First-principles data

With MACE-MPA-0 (machine-learned potential), we obtain for rhombohedral BeZnSe₂ (space group R3m, #160) (+1% uniaxial strain along [0001]) an energy relative to the unstrained cell of 0.746 meV/atom and a uniaxial stress, positive in tension of 1.154 GPa.
With PET-OMat-S (machine-learned potential), we obtain for orthorhombic InAl₃N₄ (space group Amm2, #38) (-1.6% uniaxial strain along [100]) an energy relative to the unstrained cell of 2.577 meV/atom and a uniaxial stress, positive in tension of -4.358 GPa.
With DFT (LDA), we obtain for 1T-hafnium(IV) selenide (space group P3̄m1, #164) (-0.75% biaxial strain in the (0001) plane) an energy relative to the unstrained cell of 1.596 meV/atom and a mean in-plane stress, positive in tension of -1.073 GPa.
With GFN1-xTB (tight binding), we obtain for B2PAs (space group Pmc21) (-1.2% biaxial strain in the (001) plane) an energy relative to the unstrained cell of 4.845 meV/atom and a mean in-plane stress, positive in tension of -5.299 GPa.
With r2SCAN+rVV10, we obtain for trigonal Zr₃S₂Se₄ (space group P3̄m1, #164) (+2% biaxial strain in the (0001) plane) an energy relative to the unstrained cell of 8.773 meV/atom and a mean in-plane stress, positive in tension of 2.756 GPa.
Calculations on rhombohedral CdZn₃Se₂Te₂ (space group R3m, #160) (+1.5% uniaxial strain along [11-20]) with Stillinger-Weber (force field) yield an energy relative to the unstrained cell of 1.324 meV/atom and a uniaxial stress, positive in tension of 1.044 GPa.
Calculations on tetragonal CuAl₃P₂Se₂ (space group P4̄m2, #115) (+2% biaxial strain in the (001) plane, other dimensions held) with DFT (PBEsol) yield an energy relative to the unstrained cell of 8.897 meV/atom and a mean in-plane stress, positive in tension of 3.276 GPa.
Calculations on rhombohedral SrAlGaB₂O₇ (space group R3, #146) (-1.5% biaxial strain in the (0001) plane) with MACE-MPA-0 (machine-learned potential) yield an energy relative to the unstrained cell of 3.652 meV/atom and a mean in-plane stress, positive in tension of -2.674 GPa.
With MACE-MPA-0 (machine-learned potential), we obtain for TaGe2 (space group P6222) (+1.5% shear strain between [0001] and [1-100]) an energy relative to the unstrained cell of 1.177 meV/atom and a shear stress of 1.549 GPa.
With CHGNet 0.3.0 (machine-learned potential), we obtain for orthorhombic Ta₂NiIrPt₂Zn₂ (space group C222, #21) (-1.6% biaxial strain in the (001) plane) an energy relative to the unstrained cell of 3.848 meV/atom and a mean in-plane stress, positive in tension of -2.261 GPa.
With PET-MAD-S 1.6 (machine-learned potential), we obtain for α-titanium (+2% uniaxial strain along [0001]) an energy relative to the unstrained cell of 3.345 meV/atom and a uniaxial stress, positive in tension of 3.014 GPa.
With SevenNet-l3i5 (machine-learned potential), we obtain for CdZnSe2 (space group R3m) (+2% biaxial strain in the (0001) plane) an energy relative to the unstrained cell of 5.528 meV/atom and a mean in-plane stress, positive in tension of 1.636 GPa.
With rigid-ion Morse (force field), we obtain for Mg4Zn3O7 (space group I4/mmm) (-3% biaxial strain in the (001) plane) an energy relative to the unstrained cell of 20.30 meV/atom and a mean in-plane stress, positive in tension of -12.58 GPa.
Calculations on tetragonal Ga₃In₂Bi₅ (space group I4̄m2, #119) (+0.8% biaxial strain in the (100) plane) with PET-OMat-S (machine-learned potential) yield an energy relative to the unstrained cell of 0.855 meV/atom and a mean in-plane stress, positive in tension of 0.466 GPa.
Calculations on monoclinic AlIn₃NP₃ (space group Cm, #8) (+2.4% shear strain between [100] and [010]) with DFT (PBEsol) yield an energy relative to the unstrained cell of 1.103 meV/atom and a shear stress of 0.699 GPa.
With MS0, we obtain for rhombohedral strontium carbonate (SrCO₃) (space group R3m, #160) (-2.25% biaxial strain in the (11-20) plane, other dimensions held) an energy relative to the unstrained cell of 6.976 meV/atom and a mean in-plane stress, positive in tension of -3.393 GPa.
With DFT (LDA), we obtain for CaO2 (space group C2/c) (+3% uniaxial strain along [010]) an energy relative to the unstrained cell of 4.500 meV/atom and a uniaxial stress, positive in tension of 4.057 GPa.
Calculations on CaCdAsH (space group P63mc) (+1.5% uniaxial strain along [11-20]) with MACE-MPA-0 (machine-learned potential) yield an energy relative to the unstrained cell of 0.968 meV/atom and a uniaxial stress, positive in tension of 1.008 GPa.
With DFT (r2SCAN), we obtain for monoclinic MgZnPbSnS₄ (space group P2/m, #10) (+2.4% uniaxial strain along [010]) an energy relative to the unstrained cell of 2.358 meV/atom and a uniaxial stress, positive in tension of 1.455 GPa.
With PBEsol+D3(BJ), we obtain for monoclinic iodine dioxide fluoride (IO₂F) (space group Cc, #9) (+2% biaxial strain in the (010) plane) (remark: doubtful: this method may have relaxed the cell to another structure than the given one) an energy relative to the unstrained cell of 2.799 meV/atom and a mean in-plane stress, positive in tension of 1.579 GPa.
Calculations on monoclinic ZnSeF (space group C2, #5) (+1.6% biaxial strain in the (001) plane) with MACE-MPA-0+D3(BJ) (machine-learned potential) yield an energy relative to the unstrained cell of 1.635 meV/atom and a mean in-plane stress, positive in tension of 0.777 GPa.
With PET-OMat-S (machine-learned potential), we obtain for Y4Au3Li (space group P4/mmm) (+1.2% biaxial strain in the (001) plane) an energy relative to the unstrained cell of 1.812 meV/atom and a mean in-plane stress, positive in tension of 1.033 GPa.
With Tersoff (force field), we obtain for ZnO (space group F-43m) (+0.8% biaxial strain in the (110) plane) an energy relative to the unstrained cell of 1.132 meV/atom and a mean in-plane stress, positive in tension of 2.005 GPa.
With DFT (r2SCAN), we obtain for trigonal Al₃B₃As₄Sb₂ (space group P3m1, #156) (-0.75% biaxial strain in the (0001) plane) an energy relative to the unstrained cell of 1.292 meV/atom and a mean in-plane stress, positive in tension of -1.400 GPa.
Calculations on cubic strontium dichloride (-3% biaxial strain in the (001) plane) with DFT (LDA) yield an energy relative to the unstrained cell of 14.20 meV/atom and a mean in-plane stress, positive in tension of -3.006 GPa.
With DFT (r2SCAN), we obtain for tetragonal LaAgOSe (space group P4/nmm, #129) (+2% uniaxial strain along [001]) an energy relative to the unstrained cell of 1.565 meV/atom and a uniaxial stress, positive in tension of 1.260 GPa.
Calculations on rhombohedral GaAl₄PSb₄ (space group R3m, #160) (+1% biaxial strain in the (0001) plane) with DFT (r2SCAN) yield an energy relative to the unstrained cell of 2.220 meV/atom and a mean in-plane stress, positive in tension of 1.275 GPa.
With hybrid DFT (HSE06), we obtain for tetragonal WMoPt₄ (space group P4/mmm, #123) (+1.6% uniaxial strain along [001]) (remark: doubtful) an energy relative to the unstrained cell of 2.909 meV/atom.
With SevenNet-l3i5 (machine-learned potential), we obtain for monoclinic InGa₃P₂Sb₂ (space group Pm, #6) (-4.5% uniaxial strain along [100], other dimensions held) an energy relative to the unstrained cell of 16.56 meV/atom and a uniaxial stress, positive in tension of -4.645 GPa.
With DFT (LDA), we obtain for orthorhombic aluminum orthoniobate (AlNbO₄) (space group Cmmm, #65) (+3% uniaxial strain along [100], other dimensions held) an energy relative to the unstrained cell of 16.09 meV/atom and a uniaxial stress, positive in tension of 17.03 GPa.
With MACE-MPA-0 (machine-learned potential), we obtain for wurtzite-derived Mg₂PN₃ (+1% uniaxial strain along [001]) an energy relative to the unstrained cell of 0.594 meV/atom and a uniaxial stress, positive in tension of 1.748 GPa.
With DFT (r2SCAN), we obtain for chalcopyrite silver gallium disulfide (-4.5% biaxial strain in the (001) plane) an energy relative to the unstrained cell of 18.70 meV/atom and a mean in-plane stress, positive in tension of -3.206 GPa.